{"formula": "SrSc4Zn5", "case": "thin (110)-oriented layer, thickness t ≈ 7 Å (ordered-cell indices)", "xc": "HSE06", "WF [eV]": 3.63}
{"formula": "WAl", "case": "(001) film, about 12 Å thick ({100} on the underlying cubic axes)", "xc": "optB86b-vdW", "WF [eV]": 3.76}
{"formula": "Ti6Ru7Al16", "sg": "#225", "case": "neutral missing Al atom (v_{Al}) (13-fold site), 29 atoms per supercell", "xc": "HSE06", "near-Fermi-level density of states (DOS, window half-width ≈ 0.4 eV) [states/eV per atom]": 0.397}
{"formula": "CaVGe3", "sg": "P63/mmc", "case": "(10-10) surface, 5.3 Å film", "xc": "r²SCAN", "surface energy σ [J m-2]": 1.01}
{"formula": "MnCu3Al6 (11-20) surface", "sg": "#156", "case": "slab thickness = 8.2 Å", "xc": "r²SCAN", "magnetization M [μB/atom]": 0.32}
{"formula": "Mg3Au2Zn2 (100) surface", "sg": "#65", "case": "slab thickness = 10.1 Å", "xc": "r2SCAN+SOC", "remark": "doubtful: it includes the strain energy of another functional's geometry", "surface energy σ [J m-2]": 1.05}
{"formula": "Pt7Ag2 (0001) surface", "sg": "#162", "case": "slab thickness = 20.7 Å", "xc": "WC", "near-Fermi-level density of states (DOS, window half-width ≈ 0.2 eV) [states/eV per atom]": 1.157}
{"formula": "LaNiGeN (100) surface", "sg": "#129", "case": "slab thickness = 3.8 Å", "xc": "optB88-vdW", "remark": "doubtful: it includes the strain energy of another functional's geometry", "surface energy σ [J m-2]": 1.33}
{"formula": "In4GaP4Sb (100) surface", "sg": "#44", "case": "slab thickness = 4.2 Å", "xc": "HSE12s+SOC", "ionization energy [eV]": 4.94}
{"formula": "Co4Pt5Ni", "sg": "#123", "xc": "MACE-MPA-0 (machine-learned potential)", "lowest zone-center optical phonon frequency (negative if imaginary) [cm⁻¹]": 46.45}
{"formula": "Cr3Ge", "sg": "#223", "xc": "PBEsol+DMFT", "maximum long-time d-shell magnetic moment in the paramagnetic phase [Bohr magnetons]": 0.193, "highest instantaneous on-site magnetic moment of the d electrons [Bohr magnetons]": 1.960}
{"formula": "H3SBr", "sg": "#160", "xc": "r2SCAN+D3(BJ)", "remark": "doubtful: it relaxed to a cell whose proportions differ from the given one's by over 8%", "elastic stiffness constant C44 [GPa]": 10.75, "Poisson's ratio (Voigt–Reuss–Hill average)": 0.285}
{"formula": "RbLi2YCl6", "sg": "#148", "case": "neutral missing Cl atom (v_{Cl}), 40 atoms per supercell", "xc": "HSE12s", "theoretical widest band gap in the vicinity of the Fermi level [eV]": 4.988, "theoretical E_gap (HOMO-LUMO) [eV]": 1.304, "net spin magnetic moment per cell [Bohr magnetons]": 1, "maximum atom-resolved spin moment [Bohr magnetons]": 0.145}
{"formula": "Zr2AgAl2", "sg": "P4/mbm", "xc": "r2SCAN+SOC", "near-Fermi-level density of states (DOS, window half-width ≈ 0.2 eV) [states/eV per atom]": 0.407}
{"formula": "CrIr2Zn", "sg": "P4/mmm", "case": "(110) surface, 3.8 Å film", "xc": "HSE06", "WF [eV]": 4.93}
{"formula": "BaPbCl4", "sg": "#123", "xc": "HSE06", "mean atomic volume [Å3/atom]": 30.8}
{"formula": "MgCoNi2N", "sg": "P4/mmm", "xc": "r²SCAN", "unit cell dimension a [angstrom]": 3.811, "lattice constant c [angstrom]": 3.727}
{"formula": "La4Ir4Zn3Pd", "sg": "#10", "xc": "r²SCAN", "polycrystalline transverse sound velocity [km/s]": 1.728, "Debye temperature derived from elastic moduli [K]": 216.7}
{"formula": "Pd4P", "sg": "#88", "xc": "PET-OMAD-S (machine-learned potential)", "mean atomic volume [Å3/atom]": 14.5}
{"formula": "TiWO5 (010) surface", "sg": "#8", "case": "slab thickness = 5.7 Å", "xc": "PBEsol", "CBM depth below vacuum [eV]": 5.41}
{"formula": "RaBiO2I", "sg": "#63", "xc": "PBEsol", "lowest zone-center optical phonon frequency (negative if imaginary) [cm⁻¹]": 54.92}
{"formula": "Ru2Co3Ni2", "sg": "#8", "case": "neutral Co-on-Ni antisite (Co_{Ni}) (next to 6 Co, 2 Ni and 4 Ru), 28 atoms per supercell", "xc": "HSE06", "remark": "doubtful: the cells may be in different spin or electronic states, so their differences needn't come from the stated change", "near-Fermi-level density of states (DOS, window half-width ≈ 0.4 eV) [states/eV per atom]": 0.390, "spin polarization ratio near the Fermi energy [%]": -23.08, "net spin magnetic moment per cell [Bohr magnetons]": 43.19, "maximum atom-resolved spin moment [Bohr magnetons]": 2.239}
{"formula": "Sc6HfTi3N8", "sg": "Cm", "xc": "MACE-MPA-0 (machine-learned potential)", "Hill shear modulus [GPa]": 73.76, "polycrystalline Young's modulus (Hill) [GPa]": 192.1, "frequency of the highest optical mode at Γ in the computed cell [cm⁻¹]": 581.1, "E_mix (ref. Sc3Hf2N4 and Sc3Ti2N4, both R-3m) [meV per atom]": 3.008, "Poisson's ratio (Voigt–Reuss–Hill average)": 0.302, "aggregate compressional wave velocity V_P [km/s]": 7.008}
{"formula": "Sc4InSnC2 (11-20) surface", "sg": "#187", "case": "slab thickness = 8.3 Å", "xc": "r²SCAN", "WF [eV]": 3.13}